Simulation summary

According to HSE03, Sn2Ni2ScLa in P-3m1, No. 164 has an electronic DOS in a window of about ±0.2 eV centered on the Fermi energy of 0.356 states/eV per atom.

At the r²SCAN level, the (110) face of GaRhRuZr in F-43m, No. 216 (8.8 Å thick film) shows an electronic DOS in a window of about ±0.2 eV centered on the Fermi energy of 0.444 states/eV per atom.

According to GGA-PBEsol, the (010) face of PdFeSb4 in P21/c, No. 14 (12.7 Å thick film) has an electronic DOS in a window of about ±0.2 eV centered on the Fermi energy of 0.468 states/eV per atom.

At the r²SCAN level, a slab cut parallel to the (100) plane of Ni5Pt4 (thickness ≈ 8 Å, indexed as {110} in the underlying cubic cell, Fe substituted for the outermost Ni) shows an electronic DOS in a window of about ±0.2 eV centered on the Fermi energy of 0.804 states/eV per atom, a near-EF spin polarization of -55.22 % and a highest spin moment of any atom of 3.358 μB.

According to r²SCAN, the (001) face of BiIn2Te in Cmcm, No. 63 (15.3 Å thick film) has an electronic DOS in a window of about ±0.2 eV centered on the Fermi energy of 0.236 states/eV per atom.

At the HSE level, a (110) film of AuZn2Ga (about 7 Å thick, with Ni for the outermost Au) (remark: doubtful) shows an electronic DOS in a window of about ±0.2 eV centered on the Fermi energy of 0.358 states/eV per atom.

According to TASK, the (0001) surface of Fe2Co2Al in R-3m (12.4 Å film) has an electronic DOS in a window of about ±0.2 eV centered on the Fermi energy of 0.551 states/eV per atom, a near-EF spin polarization of -42.92 % and a highest spin moment of any atom of 3.140 μB.

According to HISS, the (100) surface of EuC2 in I4/mmm (5.7 Å film) has an electronic DOS in a window of about ±0.2 eV centered on the Fermi energy of 0.264 states/eV per atom, a near-EF spin polarization of 49.58 % and a highest spin moment of any atom of 6.862 μB.

At the rMS-RPBEl level, the (100) face of VTiGe in Pnma, No. 62 (13.2 Å thick film) shows an electronic DOS in a window of about ±0.2 eV centered on the Fermi energy of 0.731 states/eV per atom.

According to r2SCAN+rVV10, the (001) surface of Zr2CoGe in P21/m (20.6 Å film) has an electronic DOS in a window of about ±0.2 eV centered on the Fermi energy of 0.838 states/eV per atom.

At the GGA-PBEsol level, Ba5Mg in C2/m shows an electronic DOS in a window of about ±0.2 eV centered on the Fermi energy of 1.507 states/eV per atom.

At the GGA-PBEsol level, the (110) face of Ir5Mo4V in P4/mmm, No. 123 (5.8 Å thick film) shows an electronic DOS in a window of about ±0.2 eV centered on the Fermi energy of 1.161 states/eV per atom.

According to r2SCAN+SOC, ZnIr3Sc2 in P-3m1, No. 164 has an electronic DOS in a window of about ±0.2 eV centered on the Fermi energy of 0.300 states/eV per atom.

According to GGA-PBEsol, WNbTaSi6 in Fmm2, No. 42 has an electronic DOS in a window of about ±0.2 eV centered on the Fermi energy of 0.263 states/eV per atom, a G_VRH of 164.8 GPa, a Young's modulus (Voigt–Reuss–Hill average) of 388.7 GPa, a Poisson's ratio from the Hill-averaged bulk and shear moduli of 0.180, a polycrystalline longitudinal elastic wave velocity vl of 7.164 km s⁻¹ and a shear sound speed (polycrystalline) of 4.477 km s⁻¹.

According to HSE, the (11-20) face of InMg2N in P63/mmc, No. 194 (8.0 Å thick film) (remark: doubtful) has an electronic DOS in a window of about ±0.2 eV centered on the Fermi energy of 0.202 states/eV per atom.

At the vdW-DF3-opt1 level, Pd3Ge4 in R-3m, No. 166 shows an electronic DOS in a window of about ±0.2 eV centered on the Fermi energy of 0.393 states/eV per atom.

At the HSE level, the (10-11) surface of IrRh4 in R-3m (9.3 Å film) shows an electronic DOS in a window of about ±0.2 eV centered on the Fermi energy of 0.911 states/eV per atom.

At the GGA-PBEsol level, the (010) face of BiIn2Au3 in Cmcm, No. 63 (11.5 Å thick film) shows an electronic DOS in a window of about ±0.2 eV centered on the Fermi energy of 0.386 states/eV per atom.

At the r2SCAN+SOC level, the (100) face of Mo3Ti2Si4 in P21/c, No. 14 (12.3 Å thick film) shows an electronic DOS in a window of about ±0.2 eV centered on the Fermi energy of 0.667 states/eV per atom.

At the HSE level, the (11-20) face of InBaGe in P3m1, No. 156 (11.4 Å thick film) shows an electronic DOS in a window of about ±0.2 eV centered on the Fermi energy of 0.305 states/eV per atom.

At the GGA-PBEsol level, the (001) face of Te in Pm-3m, No. 221 (13.0 Å thick film) shows an electronic DOS in a window of about ±0.2 eV centered on the Fermi energy of 0.531 states/eV per atom.

At the r2SCAN+SOC level, Mo3W2V3 in Immm, No. 71 shows an electronic DOS in a window of about ±0.2 eV centered on the Fermi energy of 0.531 states/eV per atom.

At the LDA level, In4CuAg2 in C2/m, No. 12 shows an electronic DOS in a window of about ±0.2 eV centered on the Fermi energy of 0.381 states/eV per atom.

According to BEEF-vdW, Ag2GeS3 in Imm2, No. 44 has an electronic DOS in a window of about ±0.2 eV centered on the Fermi energy of 0.040 states/eV per atom.

According to HSEsol, the (001) face of GaNi8Pt2 in C2/m, No. 12 (10.9 Å thick film) has an electronic DOS in a window of about ±0.2 eV centered on the Fermi energy of 0.293 states/eV per atom, a near-EF spin polarization of -16.65 % and a highest spin moment of any atom of 0.968 μB.

According to r2SCAN+rVV10, the (010) face of BiSn2AgNi3 in Cm, No. 8 (6.3 Å thick film) has an electronic DOS in a window of about ±0.2 eV centered on the Fermi energy of 0.653 states/eV per atom.

According to LDA, the (001) surface of NbGe in P213 (10.2 Å film) has an electronic DOS in a window of about ±0.2 eV centered on the Fermi energy of 0.523 states/eV per atom.

According to r²SCAN, the (110) face of Ti3NbHfC5 in I4mm, No. 107 (8.8 Å thick film) has an electronic DOS in a window of about ±0.2 eV centered on the Fermi energy of 0.212 states/eV per atom.

According to r2SCAN+SOC, the (110) face of Ir8BaP4 in I4/m, No. 87 (14.6 Å thick film) has an electronic DOS in a window of about ±0.2 eV centered on the Fermi energy of 0.379 states/eV per atom.

According to HSE, the (100) face of InZnAg2 in I4/mmm, No. 139 (4.1 Å thick film) (remark: doubtful) has an electronic DOS in a window of about ±0.2 eV centered on the Fermi energy of 0.371 states/eV per atom.

According to r²SCAN, the (001) surface of ScZr2Fe in Pnma (8.5 Å film) has an electronic DOS in a window of about ±0.2 eV centered on the Fermi energy of 1.296 states/eV per atom.

According to HSE12, Ca3Pd2Ga3Ge in P-62m (remark: doubtful) has an electronic DOS in a window of about ±0.2 eV centered on the Fermi energy of 0.266 states/eV per atom.